Al<sub>2</sub>B<sub>2</sub>P<sub>3</sub>Sb [R3m] by DFT-LDA (remark: doubtful: it includes the strain energy of another functional's geometry) → formation energy per atom -0.17 eV/atom
Y<sub>3</sub>Ru<sub>2</sub>Sn [P4/mmm] by PET-OMat-S (machine-learned potential) → formation energy per atom -0.46 eV/atom
ordered Hf<sub>0.75</sub>Ti<sub>0.25</sub>Fe<sub>2</sub> [R3m] by r²SCAN (remark: doubtful) → formation energy per atom -0.25 eV/atom
In<sub>2</sub>O<sub>2</sub>Te [I4/mmm] by SCAN+rVV10 → formation energy per atom -1.08 eV/atom
Hg<sub>2</sub>MgSTe<sub>2</sub> [I-4m2] by optPBE-vdW → formation energy per atom -0.35 eV/atom
ScV<sub>2</sub> [P6/mmm] by GGA-PBEsol → formation energy per atom 0.28 eV/atom
Al<sub>4</sub>N<sub>3</sub>As [Cm] by RPA@r²SCAN → formation energy per atom -0.97 eV/atom
Ga<sub>2</sub>SiSe [I-42d] by r²SCAN → formation energy per atom -0.31 eV/atom
Ta<sub>3</sub>MoCo<sub>3</sub>Al [P-6m2] by r²SCAN → formation energy per atom 0.26 eV/atom
Fe<sub>2</sub>GaC [P-6m2] by HSE (remark: doubtful: it includes the strain energy of another functional's geometry) → formation energy per atom 0.38 eV/atom
Ba<sub>3</sub>ZnS<sub>4</sub> [R-3c] by GGA-PBEsol → formation energy per atom -1.81 eV/atom
ZrAg<sub>2</sub>Ga [Fm-3m] by GGA-PBEsol → formation energy per atom -0.16 eV/atom
V<sub>6</sub>PtAl [Pm-3] by MACE-MPA-0 (machine-learned potential) → formation energy per atom -0.30 eV/atom
NbMo5N3 [P3m1] by mBEEF (remark: doubtful: it includes the strain energy of another functional's geometry) → formation energy per atom -0.28 eV/atom
NaGaTe2 [I4/mcm] by GGA-PBEsol → formation energy per atom -0.57 eV/atom
Hf<sub>4</sub>Zr<sub>2</sub>InBi<sub>2</sub> [Amm2] by HSE → formation energy per atom -0.29 eV/atom
WNi<sub>7</sub> [Fm-3m] by GGA-PBEsol → formation energy per atom 0.00 eV/atom
Ta<sub>3</sub>Ru<sub>3</sub>Ga<sub>2</sub> [R3m] by r²SCAN-L (remark: doubtful: it includes the strain energy of another functional's geometry) → formation energy per atom -0.30 eV/atom
zinc-blende TaN [F-43m] by GGA-PBEsol → formation energy per atom -0.81 eV/atom [experimental value: TaN (phase not stated): formation enthalpy = -252.3 kJ/mol (298 K)]
ZrS<sub>2</sub>Br<sub>2</sub> [C2/m] by PET-OMAD-S+D3(BJ) (machine-learned potential) → formation energy per atom -1.44 eV/atom
GdAg<sub>3</sub>Si<sub>2</sub> [Imma] by PBE+U → formation energy per atom -0.10 eV/atom
Al<sub>2</sub>Ga<sub>5</sub>N<sub>4</sub>As<sub>3</sub> [Imm2] by r²SCAN+rVV10 → formation energy per atom -0.43 eV/atom
W2Cr3N5 [P-6m2] by PET-OMat-S (machine-learned potential) → formation energy per atom -0.43 eV/atom
Mg<sub>4</sub>La<sub>4</sub>BiAs<sub>3</sub>O<sub>2</sub> [Amm2] by GGA-PBEsol → formation energy per atom -1.47 eV/atom
SnCdGe2As4 [P1] by PET-OMat-S (machine-learned potential) → formation energy per atom 0.01 eV/atom
Sr<sub>2</sub>Pd<sub>3</sub>Sb<sub>4</sub> [P-4m2] by r²SCAN → formation energy per atom -0.80 eV/atom
rock-salt SnTe [Fm-3m] by SCAN (remark: doubtful: it includes the strain energy of another functional's geometry) → formation energy per atom -0.21 eV/atom [experimental value: formation enthalpy = -60.7 kJ/mol (298 K)]
MoSn<sub>4</sub>S<sub>8</sub>Se<sub>2</sub> [P3m1] by OFR2 (remark: doubtful: it includes the strain energy of another functional's geometry) → formation energy per atom -0.47 eV/atom
FeSbO<sub>4</sub> [I4<sub>1</sub>md], FM spin arrangement by GGA-PBEsol → formation energy per atom -1.41 eV/atom
CuAlO<sub>2</sub> [Pna2<sub>1</sub>] by HSE → formation energy per atom -2.08 eV/atom
InAlGe<sub>2</sub>O<sub>7</sub> [C2/m] by r²SCAN (remark: doubtful: it includes the strain energy of another functional's geometry) → formation energy per atom -2.17 eV/atom
MgAgScSe<sub>3</sub> [Cm] by GGA-PBEsol → formation energy per atom -1.00 eV/atom